compound  case  theory  mean Hf–O(alcohol) bond length [Å]  mean length of the Hf–O bonds to the ligand's carboxyl donors [Å]  mean hafnium–oxygen distance for coordinated OH⁻ [Å]  number of H-bonds donated to outer-shell waters  number of hydrogen bonds donated to the solute by outer-shell water molecules
aqueous [Hf(C4H3O5)(OH)3]²⁻  octahedral, singlet, ligand bound by 1 alcohol O and 2 carboxyl O; ligand, in any protonation state: L-malate  B3LYP-D4/C-PCM with 12 explicit outer waters  2.100  2.234  2.054  2  9